With r2SCAN, we obtain for Bi2CuSn in Pm (lattice parameters set to In2CuSn values) a density of states within about 0.2 eV of the Fermi level of 0.493 states/eV per atom.
With PBE, we obtain for AuPdZn2 in Fm-3m a density of states within about 0.2 eV of the Fermi level of 0.319 states/eV per atom and a mean Fermi velocity of 11.25 10⁵ m/s.